Calculated properties

r2SCAN+rVV10//rev-vdW-DF2 run on the reaction MoHCp(CO)3* → MoH(cyclo[CCHCHCHCH])(CO)3* + H* on Mo(110) precovered with 1.7 (Cp) per nm², 1.75 nm² cell (remark: the same calculation in rev-vdW-DF2 missed its lab check on clean surfaces' barriers; the barrier may be too high, as the path starts above the reactants' lowest state; the clean surface's value is doubtful; it binds differently on the clean surface) finished: ETS(covered) − ETS(clean), both relative to the gas phase = -0.14 eV
transition-state theory on r2SCAN+rVV10 run on Si30C10O55H30 supercell representing OSG (SiCOH) with 1 terminal methyl per 3 Si, reaction Si-O + HBr → Si-Br + H-O of one molecule with one Si-O bond, one representative site, d(Si–O) = 1.63 Å, ∠Si–O–Si = 144°, attacked Si bound to 3 O + 1 C, leaving O to 2 Si (remark: not checked against measurements; the glass is a bond-switching model; the attacked bond doesn't fully break; a higher saddle may lie on the way; no tunnelling or back reaction) finished: log10 prefactor (s⁻¹, incl. ZPE term, 900 °C) = 12.0
r2SCAN run on In-Ga-O in the amorphous phase (In:Ga at. ratio 2:1), O atom (bonded to 3 In and 1 Ga; to 2 In and 1 Ga without the defect; 2.53 Å from the defect) at interstitial H (charge -1; as H on metal; nearest metals Ga at 1.7 Å, In at 1.9 Å, In at 2.9 Å, In at 3.2 Å and Ga at 3.6 Å) (remark: not checked against measurements; a learned potential made the glass; usually not the lowest form at this charge; without the cell's charged background, about 0.2 eV higher per unit of positive charge; with the core hole its sign may differ) finished: initial-state oxygen 1s core-electron binding energy minus its mean value in the film without defects = -0.20 eV, change in the atom's initial-state O 1s binding energy on introducing the defect = -0.03 eV
r2SCAN-D4//ωB97X-D3(BJ) run on InCl2I + HI → InClI2 + HCl (gas-phase protonolysis) (remark: the same calculation in ωB97M-V missed its lab check on activation energies; the saddle lies below the separated products) finished: enthalpic barrier at 298 K from infinitely separated reactants along the singlet reaction path = -31.9 kJ/mol
r2SCAN run on AlSb:Ge (F-43m, [Ge] = 1.1×10²¹ cm⁻³, 6.25% of the Sb sublattice), ordered neutral dopants, r2SCAN+rVV10 lattice parameters of the pristine host, spin-orbit coupling neglected (remark: the same calculation in HSE06 missed its lab check) finished: theoretical change in the gap between the host-like VBM and CBM on doping = -0.046 eV
optB88-vdW//rev-vdW-DF2 run on cyclo[CH(SiCl3)CHCHCHCH]* ⟶ cyclo[CH(SiCl2)CHCHCHCH]* + Cl* on Mo5Si3(110) with Si termination (remark: not checked against measurements) finished: reaction energy with each species adsorbed separately = -1.27 eV
HSE06 (relaxed in HSE06) run on interstitial H in amorphous In-W-Zn oxide (In:W:Zn = 3:1:2), 155-atom sample no. 1, Fermi level at the conduction band minimum, against ½H2 (remark: a learned potential made the glass; not checked against measurements) finished: min. E_f over sites (charge state +1) = -0.49 eV, formation energy at the most stable site in charge state -1 (hydride only at charge -1) = 0.13 eV
r2SCAN run on Ga-Zn-O in the amorphous phase (Ga:Zn at. ratio 1:2), O atom (bonded to 1 Ga and 2 Zn; 3.22 Å from the defect) at an O vacancy with one H 2.4 Å away (charge -1; as H on metal; the missing O was bonded to 1 Ga and 3 Zn; the metals nearest to the vacant site are Zn at 1.6 Å, Ga at 1.8 Å, Zn at 2.0 Å, Zn at 2.5 Å and Zn at 3.5 Å) (remark: such values missed their lab check; a learned potential made the glass; metals trap two of the electrons, and in HSE06 such forms are almost never as stable as charge +1) finished: ¹⁷O quadrupolar coupling constant C_Q = 5.83 MHz, asymmetry ηQ of the quadrupole coupling tensor = 0.20
HSE06 run on H_i near the interfaces of the Hf0.5Zr0.5O2/SiO2/Si(001) stack, depth 0.7 Å in the amorphous SiO2, from interface 2 (the first interface between SiO2 and Hf0.5Zr0.5O2), 1 O neighbours in charge state +1, 1 Hf in charge state -1 (remark: one site in one model; one charge is only metastable; the H stays a proton, with its electrons on the stack's own atoms; this method missed its lab check) finished: Fermi energy relative to the Si VBM at which charge states +1 and 0 are equally stable = 2.59 eV, separation of the Si conduction-band bottom from the +1/0 charge-state transition level, E_CBM − ε = -1.47 eV, thermodynamic transition level ε(+1/0) relative to the valence band maximum of amorphous SiO2 = 6.12 eV, (+1/0) charge transition level below the CBM of amorphous SiO2 = 1.35 eV, thermodynamic transition level ε(+1/0) relative to the valence band maximum of amorphous Hf0.5Zr0.5O2 = 5.70 eV, (+1/0) charge transition level below the CBM of amorphous Hf0.5Zr0.5O2 = -0.39 eV
HSE06 run on 4H-SiC in P63mc, Cl on C's site next to Ti on Si's site, 4H polytype, charge -1, spin 1, on the quasi-cubic site of C and the quasi-cubic site of Si, about Cs symmetry, nucleus: Si with 4 C at 1.82 to 1.94 Å, 2.69 Å from the atom with the most spin, mean of 2 alike finished: spin density integrated over the atom's Voronoi cell = 0.041 electrons, site-projected net spin of s character (PAW sphere) = 0.002 electrons, integrated p spin density inside the atomic PAW sphere = -0.001 electrons, integrated d spin density inside the atomic PAW sphere = 0.014 electrons
r2SCAN run on InAlP2 (space group P-4m2) in which Mg replaces 3.12% of the In atoms (3.4×10²⁰ cm⁻³), chemically ordered alloy, periodic neutral impurities, r2SCAN lattice of the undoped host, spin-orbit coupling neglected (remark: the same calculation in HSE06 missed its lab check) finished: theoretical change in the gap between the host-like VBM and CBM on doping = 0.002 eV
HSE06 on r2SCAN geometries run on amorphous In-Zn oxide (In:Zn = 2:1), Zn atom (bonded to 4 O; 2.28 Å from the defect) at an O vacancy with one H 2.7 Å away (charge -1; as H on metal; the missing O was bonded to 3 In and 1 Zn; the metals nearest to the vacant site are In at 1.5 Å, In at 2.1 Å, Zn at 2.2 Å, In at 2.4 Å and In at 3.7 Å) (remark: such values missed their lab check; a learned potential made the glass; it may ionize in a larger cell; metals trap two of the electrons, and in HSE06 such forms are almost never as stable as charge +1; the sign means little, as η is near 1) finished: ⁶⁷Zn NMR quadrupolar coupling parameter C_Q = -13.9 MHz